First-principles data

With r²SCAN, we obtain for amorphous IGTO (Ga:In:Sn = 48:28:24) (remark: a learned potential made the glass) a static dielectric constant of 14.1.
With r²SCAN, we obtain for amorphous Al19.2La12.8Ta5.7O62.3 (remark: a learned potential made the glass) a static dielectric constant of 15.5.
With r²SCAN, we obtain for amorphous Si22.7Sr9.7P3.6O64 (remark: a learned potential made the glass) a static dielectric constant of 6.60.
With r²SCAN, we obtain for amorphous cobalt-iron-niobium-boron (41 at.% Co, 28 at.% Fe, 15 at.% Nb and 16 at.% B) (remark: a learned potential made the glass) a density of 8.142 g/cm³, a mean coordination of 12.3, a mean bond length of 2.528 Å and a formation energy of -0.00361 eV/atom.
With r2SCAN with HSE06's shift, we obtain for amorphous Al52Zr31Ta17 oxide (remark: a learned potential made the glass) a calculated Tauc gap of 5.07 eV and a refractive index at 633 nm of 1.953.
With r2SCAN with HSE06's shift, we obtain for amorphous Al27.2Mg16O56.8 (remark: a learned potential made the glass) a calculated Tauc gap of 4.95 eV and a refractive index at 633 nm of 1.661.
Calculations on amorphous Y19.3Hf15.2Al6.6O38.3N20.6 with r2SCAN+rVV10 (remark: a learned potential made the glass) yield a density of 6.716 g/cm³, a Young's modulus of 131 GPa, a mean coordination of the cations of 5.62, a mean bond length of 2.187 Å and a formation energy of -2.96 eV/atom.
With r2SCAN with HSE06's shift, we obtain for amorphous antimony-tellurium (31 at.% Sb and 69 at.% Te) (remark: a learned potential made the glass) a refractive index at 1550 nm of 5.055.